At the r²SCAN+rVV10 level, a (110) slab of tetragonal AgHg2AlTe4 [I-42m, No. 121] (AgAlTe2-terminated, with Te beneath, from the bulk band edges) shows an ionization energy of 5.2 eV.
At the r²SCAN+rVV10 level, trigonal Zr3TeCl7 [P3m1, No. 156] shows an energy above hull of 5 meV/atom, a cohesive energy of 4.65 eV/atom, a density of 3.53 g/cm³ and a formation energy with spin-orbit coupling of -1.955 eV/atom.
According to HSE, sulfur replacing oxygen in monoclinic CaO2 (calcium peroxide) [C2/c, No. 15] has a transition level above valence band (+1/0) of 0.65 eV and a transition level below conduction band (+1/0) of 4.52 eV.
At the r²SCAN level, a (100) slab of α-niobium dioxide [I4_1/a, No. 88] (O-terminated, with O and Nb beneath, from the bulk band edges) shows an ionization energy of 4.4 eV.
At the r²SCAN+rVV10 with HSE06 band edges level, Al on Si's site in GeSiS3 [P21/c] (in the growth that favours it most) (remark: further charges may be stable) shows a formation energy with Fermi level in mid gap of 0.06 eV.
According to r²SCAN, a (103) slab of tetragonal ZrVGe [I4/mmm, No. 139] (V-terminated, with Ge beneath) has a work function of 4.0 eV.
According to r²SCAN+rVV10, monoclinic V2Te3 [C2/m, No. 12] has a layer electron affinity of 4.64 eV, a layer thickness between outermost nuclei of 4.55 Å, a layer spacing in the crystal of 7.21 Å and a shortest contact between layers of 3.97 Å.
At the HSE level, the (11-1) surface of CaNiH3BP2O10 [C2/c] (ending in O (out of HO) over O, from the bulk band edges) shows an ionization energy of 8.0 eV.
According to r²SCAN, the (01-1) surface of Y4Hf3O12 [P-1] (ending in 2 O over O, from the bulk band edges) has an electron affinity of 1.8 eV.
According to r²SCAN, a (10-10) slab of hexagonal GdPtP [P-6m2, No. 187] (P-terminated, with Gd beneath) has a work function of 4.9 eV.
According to r²SCAN, a (001) slab of tetragonal Nb2Rh2GaSb [I-42d, No. 122] (terminated by 2 Rh, with Nb2GaSb beneath and, on the other side, Nb2GaSb-terminated, with 2 Rh beneath) has a mean surface energy of 2.21 J/m² and a mean tensile surface stress averaged over directions of 1.9 N/m.
According to HSE, a (0001) slab of rhombohedral barium bismuthate (terminated by a half-occupied layer of Bi, with BaO3 beneath, from the bulk band edges) has an electron affinity of 2.9 eV.
According to r²SCAN with HSE06 band edges, nitrogen replacing oxygen in rhombohedral GaAlO3 [R32, No. 155] (Wyckoff 9e, fractional coordinates (0.71, 0, 0.5), defect formation energy minimized over allowed chemical potentials) (remark: further charges may be stable) has a formation energy with Fermi level at valence band top (charge +3) of -0.79 eV, a formation energy with Fermi level at valence band top (charge +2) of 0.27 eV, a formation energy with Fermi level at valence band top (charge +1) of 1.54 eV, a formation energy with Fermi level at valence band top (charge 0) of 2.85 eV and a formation energy with Fermi level at valence band top (charge -1) of 5.46 eV.
According to DD-RSH-CAM, the hydrogen interstitial in monoclinic copper germanium sulfide has a transition level above valence band (+1/-1) of 1.02 eV and a transition level below conduction band (+1/-1) of 0.47 eV.
According to r²SCAN with HSE06 band edges, the hydrogen interstitial in α-boron suboxide (under the most favorable growth conditions for the defect) has a formation energy with Fermi level at valence band top (charge +1) of 0.94 eV and a formation energy with Fermi level at valence band top (charge 0) of 3.63 eV.
According to r²SCAN, a (101) slab of orthorhombic La2RhN3 [Immm, No. 71] (La-terminated, with N beneath) has a surface energy of 1.4 J/m².